CsAuF6 (space group R-3), 197Au Mössbauer spectrum by r²SCAN -> quadrupole splitting (Au) 0.05 mm/s, field gradient Vzz (Au) 0.49 ×10²¹ V/m², field gradient's asymmetry (Au) 0.00
SrAu₂SnSe₄ (space group I222) by HSE06 with spin–orbit coupling -> undoped Seebeck coefficient (600 K) -53 μV/K